Computed values

Sn3Si4C3 (space group R3m); AM05; density of electronic states g(E) within roughly 0.2 eV on either side of the Fermi level: 0.194 states/eV per atom
Be4TeS3 (space group Pm); r2SCAN+rVV10; unit-cell edge length a: 6.182 Å; b-axis length: 3.603 Å; lattice constant c: 6.751 Å; crystal density: 2.994 g/cm3; average nearest-neighbour interatomic distance: 2.138 Å; β (conventional cell): 106.6 degrees
BeHgZn2S4 (space group R3m), +1.5% [1-100] uniaxial strain, lateral dimensions fixed; r2SCAN; strain-induced change in total energy: 1.514 meV/atom; uniaxial stress (tension positive): 1.615 GPa
Ca3TaO4 (space group P2/c); HSE06 (remark: doubtful: a missing or small moment may come from starting with too little spin, or none); theoretical E_g: 0.00 eV
HfRh2Ga (space group I4/mmm); vdW-DF-C09; V/N: 15.2 A^3/atom
La3Y3Li3Mg2Al (space group Imm2), in the unit cell of La3Y3Zn3Mg2Al; r2SCAN; density of electronic states g(E) within roughly 0.4 eV on either side of the Fermi level: 1.035 states/eV per atom
MgGaInSe2Te2 (space group C2); PET-MAD-S 1.6 (machine-learned potential); modulus of rigidity (Hill average): 16.97 GPa; E_VRH: 42.99 GPa; isotropic Poisson ratio (VRH): 0.267; v_L (polycrystal): 3.322 km/s; transverse sound velocity v_t of the polycrystalline aggregate: 1.873 km/s; θ_D^el: 198.5 K
Ag3PdNi (space group P2/m), 8 GPa; HSE06; theoretical E_g: 0.00 eV
ZrCu2Ga (space group Fm-3m), -2.25% uniaxial strain along [111]; HISS+SOC; theoretical E_g: 0.00 eV
Sr2CdBi2 (space group Cmc21); HSE06; enthalpy of formation: -0.85 eV per atom
HfScCu (space group P4/mmm); PBEsol; theoretical E_g: 0.00 eV
Ga4AlAs3N2 (space group C2), at 12 GPa; PET-OMAD-S (machine-learned potential); lowest zone-center optical phonon frequency (negative if imaginary): 102.4 cm⁻¹
Ba4CaTe5 (space group I4/mmm); RS-DDH; theoretical E_g: 2.55 eV
KInO2 (space group Pna21); LDA; effective mass of electrons: 0.35 m_e
Ni4MnCu3 (space group Fmm2); PBEsol; isotropic Poisson ratio (VRH): 0.315; v_L (polycrystal): 5.730 km/s; transverse sound velocity v_t of the polycrystalline aggregate: 2.975 km/s; θ_D^el: 446.3 K
Li2PbGeTe4 (space group I-42m); PBEsol; V/N: 28.5 A^3/atom